Relaxed structures from a DFT study of Ag on Si's site in SiC (P63mc)

They can include metastable forms and reference structures, such as a clean host or a free molecule. Learned potentials proposed many of the starting structures, and made any amorphous part.

A periodic cell (AgC48Si47, charge +1), relaxed in HSE06:
96
Lattice="0 0 10.0772 9.2335 5.3309 0 0 10.6619 0" pbc="T T T"
C 1.731 2.808 1.802
C 7.502 8.104 1.763
C 9.203 15.764 1.815
C 0.002 5.346 1.879
C 6.147 5.323 1.881
C 3.091 5.357 1.878
C 1.54 7.991 1.88
C 4.596 8.007 1.875
C 3.075 10.663 1.885
C 6.144 10.666 1.874
C 4.624 13.33 1.878
C 7.679 13.299 1.881
Si 4.609 4.444 2.517
Si 1.552 4.501 2.525
Si 3.082 7.117 2.518
Si 6.122 7.093 2.511
Ag 9.226 7.11 2.502
Si 1.564 9.754 2.536
Si 4.616 9.773 2.514
Si 7.698 9.812 2.514
Si 3.107 12.431 2.529
Si 6.151 12.432 2.519
Si 9.229 12.449 2.516
Si 7.651 15.065 2.531
C 1.543 4.447 4.411
C 4.617 4.438 4.407
C 0.001 7.11 4.407
C 3.078 7.105 4.406
C 6.153 7.103 4.401
C 1.544 9.765 4.417
C 4.619 9.768 4.406
C 7.699 9.767 4.401
C 3.09 12.434 4.413
C 6.157 12.431 4.405
C 7.69 15.091 4.415
C 0.026 1.75 4.647
Si 0.003 5.336 5.033
Si 3.084 5.332 5.035
Si 6.154 5.326 5.035
Si 1.543 7.987 5.038
Si 4.611 7.994 5.031
Si 7.671 8.003 5.043
Si 3.086 10.657 5.04
Si 6.155 10.659 5.03
Si 4.628 13.325 5.035
Si 7.692 13.315 5.039
Si 1.581 2.681 5.056
Si 0.002 10.61 5.066
C 1.552 2.671 6.943
C 0 5.333 6.915
C 3.08 5.335 6.918
C 6.156 5.33 6.918
C 1.54 7.991 6.922
C 4.614 7.993 6.914
C 7.693 7.997 6.929
C 0.003 10.643 6.946
C 3.079 10.66 6.923
C 6.155 10.663 6.914
C 4.623 13.325 6.918
C 7.694 13.322 6.923
Si 0.004 3.563 7.543
Si 3.097 3.563 7.546
Si 4.618 6.219 7.55
Si 7.693 6.211 7.544
Si 6.141 8.891 7.535
Si 7.694 11.547 7.549
Si 1.542 6.217 7.551
Si 0.001 8.866 7.554
Si 3.077 8.883 7.55
Si 1.544 11.546 7.554
Si 4.618 11.551 7.55
Si 6.158 14.214 7.551
C 0 3.565 9.435
C 3.096 3.569 9.432
C 1.54 6.223 9.445
C 4.617 6.226 9.445
C 7.686 6.22 9.436
C -0.001 8.868 9.443
C 3.075 8.889 9.446
C 6.135 8.899 9.417
C 7.694 11.55 9.444
C 4.616 11.554 9.446
C 6.158 14.215 9.447
C 1.54 0.895 9.452
Si 1.545 2.684 10.023
Si 9.224 5.328 10.027
Si 7.681 8.008 10
Si 4.617 2.667 10.065
Si 0.001 5.337 10.066
Si 3.078 5.339 10.067
Si 6.149 5.329 10.065
Si 1.541 7.997 10.069
Si 4.611 8.001 10.062
Si 3.077 10.665 10.071
Si 6.153 10.665 10.061
Si 7.69 13.322 10.07

A periodic cell (AgC48Si47, charge +1), relaxed in DD-RSH-CAM:
96
Lattice="0 0 10.0772 9.2335 5.3309 0 0 10.6619 0" pbc="T T T"
C 1.744 2.81 1.804
C 7.487 8.106 1.761
C 9.201 15.751 1.808
C 0.003 5.334 1.88
C 6.149 5.325 1.881
C 3.093 5.359 1.88
C 1.533 7.988 1.878
C 4.589 8.009 1.873
C 3.07 10.667 1.885
C 6.139 10.663 1.873
C 4.632 13.331 1.879
C 7.681 13.294 1.879
Si 4.611 4.444 2.518
Si 1.557 4.498 2.528
Si 3.077 7.119 2.518
Si 6.112 7.094 2.512
Ag 9.226 7.111 2.505
Si 1.56 9.752 2.533
Si 4.609 9.773 2.514
Si 7.694 9.807 2.514
Si 3.114 12.433 2.532
Si 6.155 12.428 2.518
Si 9.226 12.438 2.515
Si 7.65 15.06 2.528
C 1.547 4.447 4.413
C 4.62 4.442 4.409
C 0.002 7.103 4.407
C 3.081 7.106 4.406
C 6.158 7.107 4.401
C 1.545 9.763 4.415
C 4.615 9.774 4.406
C 7.698 9.772 4.402
C 3.088 12.439 4.415
C 6.157 12.435 4.406
C 7.694 15.095 4.413
C 0.028 1.759 4.66
Si 0.005 5.33 5.035
Si 3.088 5.335 5.037
Si 6.158 5.329 5.032
Si 1.543 7.985 5.034
Si 4.615 7.998 5.027
Si 7.673 8.008 5.046
Si 3.081 10.661 5.04
Si 6.153 10.662 5.028
Si 4.628 13.329 5.036
Si 7.696 13.317 5.033
Si 1.584 2.684 5.065
Si 0.006 10.615 5.062
C 0.002 5.332 6.918
C 3.085 5.335 6.92
C 6.156 5.33 6.916
C 1.543 7.989 6.918
C 4.613 7.997 6.91
C 7.691 8 6.933
C 0.002 10.642 6.946
C 3.078 10.662 6.923
C 6.154 10.667 6.911
C 4.624 13.329 6.919
C 7.694 13.319 6.917
C 1.555 2.673 6.95
Si 0.005 3.562 7.546
Si 4.622 6.225 7.548
Si 7.692 6.213 7.543
Si 0.002 8.862 7.548
Si 3.076 8.885 7.549
Si 6.14 8.895 7.534
Si 7.694 11.546 7.549
Si 6.162 14.215 7.549
Si 3.099 3.566 7.554
Si 1.544 6.217 7.551
Si 1.543 11.547 7.555
Si 4.617 11.553 7.55
C 3.098 3.569 9.44
C 6.16 3.555 9.444
C 1.54 6.216 9.446
C 4.62 6.226 9.443
C 7.689 6.218 9.436
C 3.071 8.889 9.444
C 6.131 8.899 9.416
C 9.232 8.89 9.439
C 7.693 11.545 9.443
C 4.611 11.556 9.446
C 9.231 14.191 9.436
C 1.535 0.891 9.453
Si 1.546 2.68 10.029
Si 7.675 8.006 10.001
Si 9.222 15.98 10.025
Si 3.083 5.342 10.069
Si 6.151 5.329 10.065
Si 1.539 7.993 10.066
Si 4.607 8.001 10.061
Si 3.074 10.663 10.071
Si 6.148 10.666 10.059
Si 9.232 10.665 10.066
Si 4.622 13.329 10.068
Si 7.688 13.318 10.068

A periodic cell (AgC48Si47, charge +1, net moment 4 μB), relaxed in HSE06 with forces of up to 0.14 eV/Å left:
96
Lattice="0 0 10.0772 9.2335 5.3309 0 0 10.6619 0" pbc="T T T"
Si 4.629 2.672 0.001
Si 0.003 5.33 0.002
Si 3.089 5.336 0.001
Si 6.162 5.335 0.003
Si 1.543 7.988 0
Si 4.613 8.002 0.001
Si 3.08 10.664 0.002
Si 6.152 10.668 0
Si 7.7 13.32 0.001
C 1.742 2.781 1.801
C 7.488 8.117 1.802
C 0.003 10.425 1.802
C 3.095 5.346 1.885
C 6.158 5.332 1.889
C 1.547 7.968 1.884
C 4.589 8.002 1.886
C 3.076 10.661 1.886
C 6.135 10.683 1.884
C 9.232 10.66 1.886
C 4.639 13.334 1.884
C 7.687 13.301 1.885
Si 4.621 4.444 2.518
Si 1.554 4.471 2.52
Si 0.001 7.104 2.517
Si 3.079 7.108 2.519
Si 6.123 7.109 2.521
Ag 9.231 7.108 2.51
Si 1.56 9.742 2.52
Si 4.613 9.776 2.515
Si 7.678 9.806 2.52
Si 3.112 12.438 2.521
Si 6.158 12.44 2.518
Si 7.681 15.077 2.52
C 3.081 1.778 4.412
C 1.541 4.443 4.41
C 4.617 4.443 4.411
C 3.076 7.106 4.409
C 6.148 7.109 4.413
C 1.538 9.767 4.412
C 4.613 9.774 4.409
C 7.688 9.777 4.412
C 6.155 12.438 4.409
C 9.232 12.436 4.41
C 7.694 15.099 4.411
C 9.229 7.106 4.653
Si 4.618 2.665 5.035
Si 3.076 5.33 5.036
Si 6.153 5.329 5.037
Si 1.536 7.988 5.036
Si 4.605 7.998 5.036
Si 3.071 10.661 5.037
Si 6.145 10.663 5.035
Si 9.23 10.657 5.035
Si 7.689 13.32 5.036
Si 1.556 2.675 5.061
Si 7.668 8.008 5.062
Si 9.23 15.965 5.062
C 1.556 2.674 6.947
C 0 5.332 6.92
C 3.084 5.336 6.918
C 6.157 5.332 6.922
C 1.542 7.99 6.919
C 4.612 7.997 6.919
C 7.68 8.006 6.948
C 0.002 10.645 6.948
C 3.078 10.662 6.922
C 6.153 10.667 6.918
C 4.625 13.329 6.918
C 7.694 13.321 6.919
Si 1.536 0.886 7.566
Si 3.092 3.562 7.557
Si 1.538 6.213 7.558
Si 4.615 6.222 7.562
Si 7.689 6.217 7.562
Si 3.069 8.883 7.558
Si 6.135 8.894 7.558
Si 9.229 8.885 7.56
Si 7.688 11.544 7.561
Si 4.611 11.553 7.558
Si 6.157 14.214 7.559
Si 9.23 14.195 7.557
C 0 3.556 9.447
C 3.101 3.566 9.432
C 1.542 6.211 9.448
C 7.695 6.218 9.449
C 0.002 8.859 9.433
C 3.072 8.884 9.448
C 6.134 8.899 9.434
C 7.691 11.545 9.449
C 4.612 11.556 9.448
C 6.164 14.218 9.449
C 4.621 6.224 9.451
C 1.543 11.548 9.454
Si 1.559 2.675 10.043
Si 7.681 8.006 10.045
Si 0.005 10.645 10.044

A periodic cell (AgC48Si47, charge +1, net moment 4 μB), relaxed in DD-RSH-CAM with forces of up to 0.15 eV/Å left:
96
Lattice="0 0 10.0772 9.2335 5.3309 0 0 10.6619 0" pbc="T T T"
Si 4.629 2.672 0.001
Si 0.002 5.33 0.002
Si 3.09 5.336 0.001
Si 6.162 5.335 0.003
Si 1.542 7.987 0
Si 4.613 8.002 0.001
Si 3.08 10.664 0.001
Si 6.152 10.668 0
Si 7.7 13.32 0.001
C 1.751 2.786 1.797
C 7.479 8.122 1.798
C 0.003 10.414 1.798
C 3.095 5.346 1.885
C 6.158 5.332 1.889
C 1.547 7.967 1.884
C 4.587 8.002 1.886
C 3.076 10.661 1.886
C 6.134 10.684 1.884
C 9.232 10.66 1.886
C 4.64 13.334 1.884
C 7.687 13.3 1.886
Si 4.621 4.445 2.518
Si 1.555 4.471 2.52
Si 0.001 7.104 2.517
Si 3.079 7.108 2.519
Si 6.122 7.109 2.521
Ag 9.231 7.108 2.511
Si 1.56 9.741 2.52
Si 4.613 9.777 2.515
Si 7.677 9.806 2.52
Si 3.113 12.438 2.521
Si 6.158 12.44 2.518
Si 7.681 15.076 2.521
C 3.081 1.778 4.412
C 1.541 4.443 4.41
C 4.617 4.443 4.411
C 3.076 7.106 4.409
C 6.148 7.109 4.413
C 1.538 9.767 4.412
C 4.613 9.774 4.408
C 7.688 9.777 4.411
C 6.155 12.438 4.408
C 9.232 12.436 4.41
C 7.694 15.1 4.411
C 9.229 7.106 4.664
Si 3.076 5.33 5.035
Si 6.154 5.329 5.037
Si 1.536 7.988 5.035
Si 4.605 7.998 5.036
Si 3.071 10.661 5.037
Si 6.145 10.664 5.034
Si 9.23 10.657 5.035
Si 4.618 13.327 5.035
Si 7.689 13.32 5.035
Si 1.556 2.675 5.062
Si 7.667 8.009 5.062
Si 9.23 15.965 5.063
C 1.557 2.675 6.948
C 0 5.332 6.92
C 3.084 5.336 6.918
C 6.157 5.332 6.922
C 1.542 7.989 6.918
C 4.612 7.997 6.919
C 7.679 8.006 6.949
C 0.002 10.644 6.949
C 3.079 10.662 6.922
C 6.153 10.667 6.917
C 4.626 13.329 6.918
C 7.694 13.321 6.919
Si 1.536 0.886 7.566
Si 3.092 3.562 7.557
Si 1.538 6.212 7.558
Si 4.615 6.222 7.562
Si 7.689 6.217 7.562
Si 3.069 8.883 7.558
Si 6.134 8.895 7.558
Si 9.229 8.886 7.56
Si 7.688 11.544 7.561
Si 4.611 11.553 7.558
Si 6.157 14.214 7.559
Si 9.23 14.194 7.558
C 0 3.555 9.448
C 3.102 3.567 9.431
C 1.542 6.21 9.448
C 7.696 6.218 9.45
C 0.002 8.858 9.432
C 3.072 8.884 9.448
C 6.133 8.899 9.433
C 7.691 11.545 9.45
C 4.612 11.556 9.448
C 6.165 14.218 9.45
C 4.621 6.224 9.451
C 1.543 11.548 9.454
Si 1.559 2.675 10.042
Si 7.681 8.007 10.044
Si 0.005 10.644 10.043
